DFT results

compound & space group & system & theory & result \\
\hline
CuAlSeTe & Cc & (0 1 0) surface, slab thickness = 16.3 Å & HSE06 hybrid DFT & surface formation energy 0.38 J m-2 \\
ZrPtIn & F-43m & neutral Pt vacancy defect, 24-site supercell & r²SCAN+SOC & density of states N(E) averaged over approximately E_F ± 0.4 eV 0.969 states/eV per atom \\